| crystal | symmetry | method | result | expt. |
|---|---|---|---|---|
| FeV2O6 | P4_2/mnm, tetragonal | r2SCAN | density ρ 4.76 g/cm3; energy of cohesion 5.71 eV/atom; Fermi-level density of states 0.413 per eV per atom | - |
| TlSbO3 | Fd-3m, cubic | HSE06 | theoretical Eg 0.67 eV | - |
| Ba2AgO2Cl | R-3m, rhombohedral | r²SCAN+rVV10 | theoretical Eg 3.04 eV | - |
| BaCa4Sb4 | Cmce, orthorhombic | r²SCAN+rVV10 | ΔHf -1.13 eV/atom | - |
| SrFe2S4 | I422 | r2SCAN | volume 22.9 Å3/atom | - |
| V4CN3 | Pm-3m, cubic | r2SCAN | maximum atomic magnetic moment μ_max 1.28 μ_B; volume magnetization μ0M 0.00 T; abs(P(EF)) 0.0 % | - |
| TiVF6 | Fm-3m, cubic | r²SCAN+U | density ρ 2.95 g/cm3; energy relative to competing phases -6 meV/atom | - |
| α-Cu3V2O8 | - | r2SCAN | density ρ 4.50 g/cm3 | density 4.5 g/cm³ (mcbirneyite, calculated from X-ray cell) |